{"compound": "As3Sn4", "space_group": "R-3m", "method": "r2SCAN", "ΔEf [eV per atom]": -0.1}
{"compound": "FeGaN2", "space_group": "Pna21", "method": "r²SCAN+rVV10", "ΔEf [eV per atom]": -0.4}
{"compound": "LiMo4S8", "space_group": "R3m", "method": "r2SCAN", "ΔEf [eV per atom]": -1.0}
{"compound": "EuIrSi2", "space_group": "Cmcm", "method": "r2SCAN", "ΔEf [eV per atom]": -0.9}
{"compound": "As2CsCuMn2", "space_group": "P4/nmm", "method": "r²SCAN+rVV10", "ΔEf [eV per atom]": -0.4}
{"compound": "Li5OCl3", "space_group": "Cmcm", "system": "no spin", "method": "r2SCAN", "ΔEf [eV per atom]": -2.0}
{"compound": "Br5HgI2Ta", "space_group": "P1", "method": "r²SCAN+D4", "ΔEf [eV per atom]": -0.8}
{"compound": "Br5Ir3Se2", "space_group": "P3", "method": "r²SCAN+D4", "ΔEf [eV per atom]": -0.3}
{"compound": "AsCo3Gd2", "space_group": "R-3m", "method": "r2SCAN", "ΔEf [eV per atom]": -0.4}
{"compound": "FePS3", "space_group": "P-1", "method": "r²SCAN+rVV10", "ΔEf [eV per atom]": -0.4}
{"compound": "CaCs2H4", "space_group": "I4/mmm", "method": "r²SCAN+rVV10", "ΔEf [eV per atom]": -0.5}
{"compound": "F3W", "space_group": "Pm-3m", "method": "HSE06", "ΔEf [eV per atom]": -2.1}
{"compound": "CoPt2Rh2", "space_group": "I4/mmm", "method": "r2SCAN", "ΔEf [eV per atom]": -0.1}
{"compound": "K2LiGaAs2", "space_group": "Ibam", "method": "rev-vdW-DF2", "ΔEf [eV per atom]": -0.6}
{"compound": "CoNiV", "space_group": "Imm2", "system": "spin-unpolarized", "method": "r2SCAN", "ΔEf [eV per atom]": 0.0}
{"compound": "Rb2Yb2Pt7", "space_group": "P-3m1", "method": "r2SCAN", "ΔEf [eV per atom]": -0.7}
{"compound": "GeHfPd", "space_group": "F-43m", "method": "r2SCAN", "ΔEf [eV per atom]": -0.8}
{"compound": "LiNiCrF6", "space_group": "P42nm", "method": "PBE", "ΔEf [eV per atom]": -2.4}
{"compound": "CaO3Se", "space_group": "Pnma", "method": "PBE", "ΔEf [eV per atom]": -1.9}
{"compound": "α-Be17Ti2", "method": "r2SCAN", "ΔEf [eV per atom]": -0.2}
{"compound": "CrLiO3V", "space_group": "C2", "method": "r²SCAN+U", "ΔEf [eV per atom]": -2.3}
{"compound": "ThMnCuGe2", "space_group": "P4/nmm", "method": "r2SCAN", "ΔEf [eV per atom]": -0.5}
{"compound": "BaSb2Zn2", "space_group": "Pnma", "method": "r²SCAN+rVV10", "ΔEf [eV per atom]": -0.7}
{"compound": "SrCoSi2O6", "space_group": "C2/c", "method": "r²SCAN+U", "ΔEf [eV per atom]": -2.9}
{"compound": "AlF6RbTl2", "space_group": "Immm", "method": "r2SCAN", "ΔEf [eV per atom]": -2.9}
{"compound": "AgNb2Te4", "space_group": "Pm", "method": "r²SCAN+rVV10", "ΔEf [eV per atom]": -0.4}
{"compound": "Cl2Mg", "space_group": "Fm-3m", "method": "PBE", "ΔEf [eV per atom]": -1.6, "measured": "Cl2Mg (chloromagnesite, R-3m): formation enthalpy = -153.28 kcal/mol"}
{"compound": "CoMg2MnO4", "space_group": "Cmmm", "method": "r²SCAN+U", "ΔEf [eV per atom]": -2.3}
{"compound": "CuScMo2O8", "space_group": "C2/m", "method": "r2SCAN", "ΔEf [eV per atom]": -2.3}
{"compound": "F12Mn3Rb2", "space_group": "C2/m", "method": "PBE", "ΔEf [eV per atom]": -2.5}
{"compound": "AsSr3Te2", "space_group": "P63/mcm", "method": "PBE", "ΔEf [eV per atom]": -1.4}
{"compound": "KO6W2", "space_group": "P4/mmm", "method": "PBEsol", "ΔEf [eV per atom]": -2.2}